Calculated properties

1. Zr substituting for Al at the Σ3 (112)[1-10] symmetric tilt grain boundary in CsCl-type NiAl, substituting for Al 1.3 Å from the boundary plane, one solute atom per 0.80 nm²: DFT-r2SCAN (remark: not checked against measurements) bulk-to-segregation-site energy difference for the solute, substitutional in bulk NiAl as reference (negative = exothermic segregation) -0.18 eV